Computed values

MACE-MPA-0 (machine-learned potential) predicts that tetragonal IrCu$_2$ (I4/mmm) has a ΔH$_f$ of 0.15 eV/atom.